Simulation summary

At the HSE level, ScSbTi4O11 [Cm] shows a calculated band gap of 2.93 eV.